With r²SCAN, we obtain for an In atom (bonded to 5 O; 2.59 Å from the defect) at interstitial H (charge -1; as a hydroxyl; nearest metals Ga at 2.4 Å, Zn at 2.5 Å, In at 2.6 Å, Zn at 2.7 Å and Ga at 3.1 Å) in a-InGaZnO (In:Ga:Zn = 2:1:1) (remark: not checked against measurements; a learned potential made the glass; metals trap two of the electrons, and in HSE06 such forms are almost never as stable as charge +1; includes a lasting rearrangement of the glass; without the cell's charged background, about 0.2 eV higher per unit of positive charge; with the core hole its sign may differ) an initial-state In 1s core-level binding energy shift relative to the In average in the defect-free film of 0.18 eV and an initial-state indium 1s core-electron binding energy minus that of the same atom without the defect of 0.08 eV.
Calculations on Cu in an interstitial position in zinc-blende AlP (F-43m) (charge +1, no free-carrier scattering) with PBEsol (partly with r2SCAN force constants) + T-matrix and Boltzmann transport (remark: the same calculation in r2SCAN missed its lab check on dopants that give free carriers; the defect's scattering is probably a little low) yield a κ_lat(300 K) at a defect concentration of 1×10¹⁷ cm⁻³ of 82.3 W m⁻¹ K⁻¹, a kL (300 K, defect conc. 1e18 cm⁻³) of 79.3 W m⁻¹ K⁻¹, a κ_lat(300 K) at a defect concentration of 1×10¹⁹ cm⁻³ of 65.9 W m⁻¹ K⁻¹, a lattice contribution to the thermal conductivity at 300 K with 1 × 10²⁰ defects per cm³ of 38.9 W m⁻¹ K⁻¹ and a phonon thermal conductivity at 300 K and a defect density of 1 × 10²¹ cm⁻³ of 16.0 W m⁻¹ K⁻¹.
With PBEsol + Boltzmann transport with a constant relaxation time, we obtain for KGa (Pnma) (r2SCAN structure, axes b < c < a) (remark: the same calculation in r2SCAN missed its lab check on Hall coefficients for a constant mean free path; the mean Hall coefficient's sign depends on the scattering that is assumed; may not be converged; so anisotropic that a polycrystal's value can lie far from the mean) an ordinary RH (B ∥ a, B → 0, 295 K) of 21.1 ×10⁻¹⁰ m³/C, an ordinary Hall coefficient R0 at 295 K in a weak field parallel to b (negative for electron-like carriers) of -176 ×10⁻¹⁰ m³/C, an ordinary Hall coefficient R0 in the low-field limit (T = 295 K, H ∥ c, negative for electrons) of 15.1 ×10⁻¹⁰ m³/C and a direction-averaged ordinary low-field Hall coefficient RH at 295 K (negative for electrons) of -46.5 ×10⁻¹⁰ m³/C.
With rev-vdW-DF2, we obtain for HfCp(NMe2)3 adsorbed on bare cubic TaN(100), distorted (coverage 0.65 per nm², intact) (remark: the same calculation in r2SCAN+rVV10 missed its lab check; the thin slab distorts; the surface is metastable, as it has a lower form; a bond of the surface opens) an E_ads (negative for stable adsorption) of -2.95 eV.